DFT results

RPBE//rev-vdW-DF2 predicts that RuCl2(CO)2 on Cl-precovered Ru(0001) (5.9 Cl/nm²) (simulation cell of 1.02 nm² in the surface plane) (remark: the same calculation in rev-vdW-DF2 missed its lab check on clean surfaces) has a formation energy (against Ru(s), CH4(g), H2O(g), HCl(g) and H2(g)) of 4.36 eV and a change in adsorption energy from the clean surface (positive if weaker) of 2.68 eV.